Calculated properties

| compound | system | functional | remark | Bader charge of Ir (ground state) [e] | Bader charge of Ir (with the core hole, counting its charge) [e] |
|---|---|---|---|---|---|
| pristine iridium (111) substrate | surface Ir atom (bonded to 9 Ir, and to Mo of the adsorbate; 0.1 Å above the adsorbate-free surface's top heavy atom) beside the adsorbed product of the step MoO2Cl2 → MoO2Cl* + Cl*, coverage 0.98 per nm² | r2SCAN on r2SCAN+rVV10 geometries | the product may have lower forms | -0.28 | -0.42 |